DFT results

Crystal; Space group; Method; Ratio of bulk modulus to shear modulus; Longitudinal sound velocity v_L [km s⁻¹]; Transverse sound velocity [km s⁻¹]; v_m [km s⁻¹]; Debye temperature (Θ_D) [K]; Theoretical minimum κ_L [W m⁻¹ K⁻¹]
CaNb2S4; Pbcm; DFT-r2SCAN; 1.85; 5.97; 3.34; 3.72; 408; 0.95